Ti4TaN4 [I4/m], (001) surface; r2SCAN meta-GGA; surface energy per unit area: 1.65 J m⁻²
Ta5Mn3 [P-4m2], (1 1 1) slab; r2SCAN meta-GGA; surface energy per unit area: 2.49 J m⁻²